* the reaction Al(Me-amd)(CH3)* → Al(CH3)* + Me-amd* on Al-terminated θ-CuAl2(001), Me-amd: N,N'-dimethylacetamidinate: harmonic transition-state theory on RPBE//rev-vdW-DF2 log₁₀ of the forward rate constant k_f (s⁻¹) at 200 °C 10.6, log₁₀ of the forward rate constant k_f (s⁻¹) at 300 °C 11.2, log₁₀ of the forward rate constant k_f (s⁻¹) at 400 °C 11.6, log10 of the reverse rate constant in s⁻¹ at 300 °C, per site at unit coverages 7.5
* bond scission of adsorbed CH3NC(CH2)NCH3 that gives CH3NC(CH2)NCH2* and H* on ruthenium (10-11): harmonic transition-state theory on RPBE//rev-vdW-DF2 log₁₀ of the forward rate constant k_f (s⁻¹) at 200 °C 6.5, log₁₀ of the forward rate constant k_f (s⁻¹) at 300 °C 7.6, log₁₀ of the forward rate constant k_f (s⁻¹) at 400 °C 8.4, log10 of the reverse rate constant in s⁻¹ at 300 °C, per site at unit coverages 5.6
* RhH(PF3)2* dissociation to Rh(PF3)2* + H* on the RhAl(110) surface exposing both Al and Rh: harmonic transition-state theory on r2SCAN+rVV10//rev-vdW-DF2 (remark: the same calculation in rev-vdW-DF2 missed its lab check on barriers) log₁₀ of the forward rate constant k_f (s⁻¹) at 200 °C 12.9, log₁₀ of the forward rate constant k_f (s⁻¹) at 300 °C 13.0, log₁₀ of the forward rate constant k_f (s⁻¹) at 400 °C 13.0, log10 of the reverse rate constant in s⁻¹ at 300 °C, per site at unit coverages 10.5
* dissociation of adsorbed MoO(OH)Br2 into adsorbed MoOBr2 and OH on the Si-terminated Mo3Si(110) surface: harmonic transition-state theory on optB88-vdW//rev-vdW-DF2 (remark: the same calculation in rev-vdW-DF2 missed its lab check on barriers) log₁₀ of the forward rate constant k_f (s⁻¹) at 200 °C 9.8, log₁₀ of the forward rate constant k_f (s⁻¹) at 300 °C 10.4, log₁₀ of the forward rate constant k_f (s⁻¹) at 400 °C 10.8, log10 of the reverse rate constant in s⁻¹ at 300 °C, per site at unit coverages 8.7
* surface reaction between MoOCl4* and Si(CH3)3* giving MoOCl3* and SiCl(CH3)3* on molybdenum (110): harmonic transition-state theory on optB88-vdW//rev-vdW-DF2 (remark: the same calculation in rev-vdW-DF2 missed its lab check on barriers; the barrier may be far too high, as the path may not begin at the reactant's lowest pose; only an estimate, as no saddle converged) base-10 logarithm of the per-site forward rate constant in s⁻¹ at 200 °C and unit coverages -8.5, base-10 logarithm of the per-site forward rate constant in s⁻¹ at 300 °C and unit coverages -4.6, base-10 logarithm of the per-site forward rate constant in s⁻¹ at 400 °C and unit coverages -1.8, log10 of the reverse rate constant in s⁻¹ at 300 °C, per site at unit coverages -2.1
* reaction COH* → OH* + C* on Ni/Si-terminated NiSi(010) (axes b < a < c): harmonic transition-state theory on RPBE//rev-vdW-DF2 log₁₀ of the forward rate constant k_f (s⁻¹) at 200 °C 6.4, log₁₀ of the forward rate constant k_f (s⁻¹) at 300 °C 7.5, log₁₀ of the forward rate constant k_f (s⁻¹) at 400 °C 8.2, log10 of the reverse rate constant in s⁻¹ at 300 °C, per site at unit coverages -2.3
* elementary step CHCHCHCHCHCHCC* + * → CHCHCHCC* + CHCHCH* on Cu(111): harmonic transition-state theory on r2SCAN+rVV10//rev-vdW-DF2 (remark: the same calculation in rev-vdW-DF2 missed its lab check on barriers) log₁₀ of the forward rate constant k_f (s⁻¹) at 200 °C -2.4, log₁₀ of the forward rate constant k_f (s⁻¹) at 300 °C 0.3, log₁₀ of the forward rate constant k_f (s⁻¹) at 400 °C 2.2, log10 of the reverse rate constant in s⁻¹ at 300 °C, per site at unit coverages 9.7
* surface reaction CH3CHCH2_ads → CH3CHCH_ads + H_ads on tetragonal MoSi2(110) terminated by both Mo and Si atoms: harmonic transition-state theory on r2SCAN+rVV10//rev-vdW-DF2 (remark: the same calculation in rev-vdW-DF2 missed its lab check on barriers) log₁₀ of the forward rate constant k_f (s⁻¹) at 200 °C 7.4, log₁₀ of the forward rate constant k_f (s⁻¹) at 300 °C 8.4, log₁₀ of the forward rate constant k_f (s⁻¹) at 400 °C 9.2, log10 of the reverse rate constant in s⁻¹ at 300 °C, per site at unit coverages 9.8, log10 γ at 300 °C, γ = reaction probability per gas-surface collision 0.0
* dissociation of adsorbed SiH3SiHSiH3 into adsorbed SiH3SiH and SiH3 on the Si-terminated CoSi2(111) surface: harmonic transition-state theory on r2SCAN+rVV10//rev-vdW-DF2 (remark: the same calculation in rev-vdW-DF2 missed its lab check on barriers; a bond is so stretched that an adsorbate may be little more than its pieces; the saddle has no imaginary mode on a rigid slab) log₁₀ of the forward rate constant k_f (s⁻¹) at 200 °C 10.9, log₁₀ of the forward rate constant k_f (s⁻¹) at 300 °C 11.2, log₁₀ of the forward rate constant k_f (s⁻¹) at 400 °C 11.4
* the reaction Al(N(CH3)2)3I* → Al(N(CH3)2)3* + I* on Al/Sc-terminated Al3Sc(111): harmonic transition-state theory on r2SCAN+rVV10//rev-vdW-DF2 (remark: the same calculation in rev-vdW-DF2 missed its lab check on barriers) log₁₀ of the forward rate constant k_f (s⁻¹) at 200 °C 10.6, log₁₀ of the forward rate constant k_f (s⁻¹) at 300 °C 11.3, log₁₀ of the forward rate constant k_f (s⁻¹) at 400 °C 11.8, log10 of the reverse rate constant in s⁻¹ at 300 °C, per site at unit coverages 5.4
* reaction acac* → CH3C(O)CHC(CH2)O* + H* on Sc/Si-terminated ScSi(010) (axes c < a < b), acac: acetylacetonate: harmonic transition-state theory on optB88-vdW//rev-vdW-DF2 (remark: the same calculation in rev-vdW-DF2 missed its lab check on barriers; the program warned about an electronic state) log₁₀ of the forward rate constant k_f (s⁻¹) at 200 °C 7.6, log₁₀ of the forward rate constant k_f (s⁻¹) at 300 °C 8.5, log₁₀ of the forward rate constant k_f (s⁻¹) at 400 °C 9.1, log10 of the reverse rate constant in s⁻¹ at 300 °C, per site at unit coverages 2.5
* reaction RuO4* → RuO3* + O* on Al-terminated RuAl(100) precovered with 4.7 C2H5 per nm², slab cell with a surface area of 1.07 nm²: harmonic transition-state theory on r2SCAN+rVV10//rev-vdW-DF2 (remark: the same calculation in rev-vdW-DF2 missed its lab check on clean surfaces' barriers; the layer rearranges into a higher form than its reference, and a lower one may exist; only an estimate, as no saddle converged; may be too fast, as any rise to the separated fragments isn't counted) log₁₀ of the forward rate constant k_f (s⁻¹) at 200 °C 9.6, log₁₀ of the forward rate constant k_f (s⁻¹) at 300 °C 10.1, log₁₀ of the forward rate constant k_f (s⁻¹) at 400 °C 10.5, log₁₀ of the reaction probability per gas-surface collision at 300 °C, without blocking by the layer 0.0
* the reaction Ti(CH3CH(CH2)CH3)CpCl2* → TiCpCl2* + CH3CH(CH2)CH3* on Al-terminated Al3Ti(110): harmonic transition-state theory on RPBE//rev-vdW-DF2 (remark: the saddle is mainly another motion than the bond's breaking) log₁₀ of the forward rate constant k_f (s⁻¹) at 200 °C 7.1, log₁₀ of the forward rate constant k_f (s⁻¹) at 300 °C 8.2, log₁₀ of the forward rate constant k_f (s⁻¹) at 400 °C 9.0, log10 of the reverse rate constant in s⁻¹ at 300 °C, per site at unit coverages -3.5
* elementary step CHCHCHC* + * → CHCHC* + CH* on Rh(111): harmonic transition-state theory on optB88-vdW//rev-vdW-DF2 (remark: the same calculation in rev-vdW-DF2 missed its lab check on barriers) log₁₀ of the forward rate constant k_f (s⁻¹) at 200 °C 3.4, log₁₀ of the forward rate constant k_f (s⁻¹) at 300 °C 5.1, log₁₀ of the forward rate constant k_f (s⁻¹) at 400 °C 6.3, log10 of the reverse rate constant in s⁻¹ at 300 °C, per site at unit coverages 4.5
* elementary step Co(CO)3(NO)* + * → Co(CO)3* + NO* on Co(0001): harmonic transition-state theory on optB88-vdW//rev-vdW-DF2 (remark: the same calculation in rev-vdW-DF2 missed its lab check on barriers; a ligand is bound by another atom than usual; it probably has a faster way to split) log₁₀ of the forward rate constant k_f (s⁻¹) at 200 °C 10.9, log₁₀ of the forward rate constant k_f (s⁻¹) at 300 °C 11.3, log₁₀ of the forward rate constant k_f (s⁻¹) at 400 °C 11.6, log10 of the reverse rate constant in s⁻¹ at 300 °C, per site at unit coverages 8.3
* CH3O* dissociation to HCHO* + H* on the IrAl(110) surface exposing both Al and Ir: harmonic transition-state theory on RPBE//rev-vdW-DF2 log₁₀ of the forward rate constant k_f (s⁻¹) at 200 °C 2.9, log₁₀ of the forward rate constant k_f (s⁻¹) at 300 °C 4.6, log₁₀ of the forward rate constant k_f (s⁻¹) at 400 °C 5.7, log10 of the reverse rate constant in s⁻¹ at 300 °C, per site at unit coverages 5.0
* dissociation of CH2C(C)CH2* into CH2CC* and CH2* on Mo/N-terminated β-Mo2N(001): harmonic transition-state theory on rev-vdW-DF2 (remark: this method missed its lab check on barriers; the program warned about an electronic state) log₁₀ of the forward rate constant k_f (s⁻¹) at 200 °C -2.7, log₁₀ of the forward rate constant k_f (s⁻¹) at 300 °C 0.2, log₁₀ of the forward rate constant k_f (s⁻¹) at 400 °C 2.2, log10 of the reverse rate constant in s⁻¹ at 300 °C, per site at unit coverages 1.2
* the reaction Ta(CH3)2NCl2* + H* → Ta(CH3)NCl2* + CH4* on N-terminated ε-TaN(10-11): harmonic transition-state theory on optB88-vdW//rev-vdW-DF2 (remark: the same calculation in rev-vdW-DF2 missed its lab check on barriers; a lower path, on which other bonds change too, may exist; a much lower path may exist) base-10 logarithm of the per-site forward rate constant in s⁻¹ at 200 °C and unit coverages -7.0, base-10 logarithm of the per-site forward rate constant in s⁻¹ at 300 °C and unit coverages -3.5, base-10 logarithm of the per-site forward rate constant in s⁻¹ at 400 °C and unit coverages -1.0, log10 of the reverse rate constant in s⁻¹ at 300 °C, per site at unit coverages -6.3
* the reaction CCN* → CN* + C* on Si-terminated PtSi(011) (axes b < a < c): harmonic transition-state theory on RPBE//rev-vdW-DF2 (remark: the surface itself rearranges) log₁₀ of the forward rate constant k_f (s⁻¹) at 200 °C -12.2, log₁₀ of the forward rate constant k_f (s⁻¹) at 300 °C -7.8, log₁₀ of the forward rate constant k_f (s⁻¹) at 400 °C -4.8, log10 of the reverse rate constant in s⁻¹ at 300 °C, per site at unit coverages -1.8
* reaction Ti(CH3CH(CH2)CH3)F3* → Ti(CH3C(CH2)CH3)F3* + H* on Al-terminated γ-TiAl(110): harmonic transition-state theory on optB88-vdW//rev-vdW-DF2 (remark: the same calculation in rev-vdW-DF2 missed its lab check on barriers; the barrier may be too low, as DFT didn't follow the whole path) log₁₀ of the forward rate constant k_f (s⁻¹) at 200 °C 8.8, log₁₀ of the forward rate constant k_f (s⁻¹) at 300 °C 9.5, log₁₀ of the forward rate constant k_f (s⁻¹) at 400 °C 10.1, log10 of the reverse rate constant in s⁻¹ at 300 °C, per site at unit coverages 9.8
* C2H6(ads) → C2H5(ads) + H(ads) on Si-terminated RhSi(011) (MnP type, axes b < a < c): harmonic transition-state theory on r2SCAN+rVV10//rev-vdW-DF2 (remark: the same calculation in rev-vdW-DF2 missed its lab check on barriers) log₁₀ of the forward rate constant k_f (s⁻¹) at 200 °C 1.1, log₁₀ of the forward rate constant k_f (s⁻¹) at 300 °C 2.9, log₁₀ of the forward rate constant k_f (s⁻¹) at 400 °C 4.1, log10 of the reverse rate constant in s⁻¹ at 300 °C, per site at unit coverages 0.3, log10 γ at 300 °C, γ = reaction probability per gas-surface collision -8.7
* WOI3* → WOI2* + I* on the Si-terminated tetragonal WSi2(112) surface: harmonic transition-state theory on RPBE//rev-vdW-DF2 (remark: the surface itself rearranges) log₁₀ of the forward rate constant k_f (s⁻¹) at 200 °C 12.5, log₁₀ of the forward rate constant k_f (s⁻¹) at 300 °C 12.4, log₁₀ of the forward rate constant k_f (s⁻¹) at 400 °C 12.4, log10 of the reverse rate constant in s⁻¹ at 300 °C, per site at unit coverages 4.7
* CH3CH2CH3* dissociation to CH3CH2CH2* + H* on the HfN(100) surface exposing both Hf and N: harmonic transition-state theory on r2SCAN+rVV10//rev-vdW-DF2 (remark: the same calculation in rev-vdW-DF2 missed its lab check on barriers; the program warned about an electronic state) log₁₀ of the forward rate constant k_f (s⁻¹) at 200 °C 0.4, log₁₀ of the forward rate constant k_f (s⁻¹) at 300 °C 2.5, log₁₀ of the forward rate constant k_f (s⁻¹) at 400 °C 3.9, log10 of the reverse rate constant in s⁻¹ at 300 °C, per site at unit coverages -2.0, log10 γ at 300 °C, γ = reaction probability per gas-surface collision -8.6
* cyclo[CH(O)CH2CH2CHCHCH2CH2CH]* + * → cyclo[CCH(O)CH2CH2CHCHCH2CH2]* + H* over Ir(111): harmonic transition-state theory on rev-vdW-DF2 (remark: this method missed its lab check on barriers) log₁₀ of the forward rate constant k_f (s⁻¹) at 200 °C 11.7, log₁₀ of the forward rate constant k_f (s⁻¹) at 300 °C 12.0, log₁₀ of the forward rate constant k_f (s⁻¹) at 400 °C 12.2, log10 of the reverse rate constant in s⁻¹ at 300 °C, per site at unit coverages 6.3
* the reaction Ti(HBr)NBr* → TiNBr* + HBr* on N/Ti-terminated TiN(100): harmonic transition-state theory on optB88-vdW//rev-vdW-DF2 (remark: the same calculation in rev-vdW-DF2 missed its lab check on barriers; freeing the products takes more than this barrier; the barrier may be far too high, as the path may not begin at the reactant's lowest pose; only an estimate, as no saddle converged; a reactant or product has no intact minimum) log₁₀ of the forward rate constant k_f (s⁻¹) at 200 °C 9.9, log₁₀ of the forward rate constant k_f (s⁻¹) at 300 °C 10.3, log₁₀ of the forward rate constant k_f (s⁻¹) at 400 °C 10.6
* decomposition of adsorbed SiI3OC(CH3)(CHC(CH3)(O)) to adsorbed acetylacetonate and adsorbed SiI3 on the silicon-terminated (011) surface of IrSi (indexed with b < a < c), acac: acetylacetonate: harmonic transition-state theory on RPBE//rev-vdW-DF2 (remark: a lower, chelated state may have been missed; only an estimate, as no saddle converged; further bonds break past the saddle) log₁₀ of the forward rate constant k_f (s⁻¹) at 200 °C 2.2, log₁₀ of the forward rate constant k_f (s⁻¹) at 300 °C 4.0, log₁₀ of the forward rate constant k_f (s⁻¹) at 400 °C 5.3
* the reaction CHNH2* → CNH2* + H* on Si-terminated TiSi(210) (axes b < c < a): harmonic transition-state theory on rev-vdW-DF2 (remark: this method missed its lab check on barriers) log₁₀ of the forward rate constant k_f (s⁻¹) at 200 °C 4.4, log₁₀ of the forward rate constant k_f (s⁻¹) at 300 °C 6.0, log₁₀ of the forward rate constant k_f (s⁻¹) at 400 °C 7.1, log10 of the reverse rate constant in s⁻¹ at 300 °C, per site at unit coverages 8.6
* the reaction BN* → B* + N* on Ru/Si-terminated CsCl-type RuSi(110): harmonic transition-state theory on RPBE//rev-vdW-DF2 (remark: the surface itself rearranges; only an estimate, as no saddle converged) log₁₀ of the forward rate constant k_f (s⁻¹) at 200 °C -3.5, log₁₀ of the forward rate constant k_f (s⁻¹) at 300 °C -0.7, log₁₀ of the forward rate constant k_f (s⁻¹) at 400 °C 1.3, log10 of the reverse rate constant in s⁻¹ at 300 °C, per site at unit coverages 8.9
* CH3CHCH2* dissociation to CH2CHCH2* + H* on the CoAl(110) surface exposing both Al and Co: harmonic transition-state theory on optB88-vdW//rev-vdW-DF2 (remark: the same calculation in rev-vdW-DF2 missed its lab check on barriers) log₁₀ of the forward rate constant k_f (s⁻¹) at 200 °C 8.0, log₁₀ of the forward rate constant k_f (s⁻¹) at 300 °C 8.9, log₁₀ of the forward rate constant k_f (s⁻¹) at 400 °C 9.6, log10 of the reverse rate constant in s⁻¹ at 300 °C, per site at unit coverages 5.9, log10 γ at 300 °C, γ = reaction probability per gas-surface collision 0.0
* loss of a C atom from COH* to the Al/Ni-terminated NiAl(110) surface, leaving OH* + C*: harmonic transition-state theory on rev-vdW-DF2 (remark: this method missed its lab check on barriers) log₁₀ of the forward rate constant k_f (s⁻¹) at 200 °C 9.3, log₁₀ of the forward rate constant k_f (s⁻¹) at 300 °C 9.9, log₁₀ of the forward rate constant k_f (s⁻¹) at 400 °C 10.3, log10 of the reverse rate constant in s⁻¹ at 300 °C, per site at unit coverages 1.6